Simulation summary

r²SCAN run on Mg₂RhO₂(BO₃) in Pbam finished: B–O nearest-neighbor distance = 1.36 Å, Mg–O nearest-neighbor distance = 1.96 Å, Rh–O nearest-neighbor distance = 2.03 Å
r²SCAN+rVV10 run on C₁₆H₁₀CoN₁₂ in C2/m finished: N–H nearest-neighbor distance = 1.03 Å, C–H nearest-neighbor distance = 1.08 Å, C–N nearest-neighbor distance = 1.16 Å, shortest N–N distance = 1.30 Å, Co–N nearest-neighbor distance = 2.07 Å